{"compound": "tetragonal CrPd4 (110)", "space_group": "I4/m", "system": "8.6 Å thick", "method": "DFT-r2SCAN", "remark": "not the ground state", "surface energy [J/m2]": 1.83}
{"compound": "TiRuIrAl", "space_group": "F-43m", "method": "DFT-HSE06", "electron effective mass [m_e]": 0.44}